Calculated properties

With DFT (r2SCAN), we obtain for the Σ3 (112)[1-10] symmetric tilt grain boundary in diamond-cubic Ge a largest interstitial void radius, measured to the nearest nucleus of 3.22 Å.
With DFT (r2SCAN), we obtain for the Σ29 (423)[11-2] symmetric tilt grain boundary in bcc Nb a largest interstitial void radius, measured to the nearest nucleus of 2.21 Å.
Calculations on the symmetric Σ83(735)[11-2] tilt boundary in fcc-Cu with DFT (r2SCAN) yield a largest interstitial void radius, measured to the nearest nucleus of 1.99 Å.
With DFT (r2SCAN), we obtain for the asymmetric 45.0° grain boundary (4 -4 1)/(-1 -14 10) (Σ99) in bcc Mo a largest interstitial void radius (void center to nearest nucleus) of 2.28 Å.